Calculated properties

Calculations on LaFeCN [P4/nmm] with PET-OMat-S (machine-learned potential) yield an elastic constant C44 of 57.81 GPa, a Poisson's ratio (Hill average) of 0.323, a longitudinal speed of sound in a polycrystal of 5.875 km/s, a transverse speed of sound in a polycrystal of 3.004 km/s and an elastic Debye temperature of 434.8 K.
With SevenNet-l3i5 (machine-learned potential), we obtain for La2Pd2Sn [P4/mbm] an elastic constant C44 of 15.56 GPa, a Poisson's ratio (Hill average) of 0.402, a longitudinal speed of sound in a polycrystal of 3.357 km/s, a transverse speed of sound in a polycrystal of 1.360 km/s and an elastic Debye temperature of 156.9 K.
With MACE-MPA-0 (machine-learned potential), we obtain for SrYGa4 [I-4m2] an elastic constant C44 of 37.81 GPa, a Poisson's ratio (Hill average) of 0.239, a longitudinal speed of sound in a polycrystal of 4.405 km/s, a transverse speed of sound in a polycrystal of 2.579 km/s and an elastic Debye temperature of 297.7 K.
Calculations on Ba₂Au₃ [R3̄m] with PET-OMAD-S (machine-learned potential) yield an elastic constant C44 of 19.42 GPa, a Poisson's ratio (Hill average) of 0.315, a longitudinal speed of sound in a polycrystal of 2.397 km/s, a transverse speed of sound in a polycrystal of 1.244 km/s and an elastic Debye temperature of 132.4 K.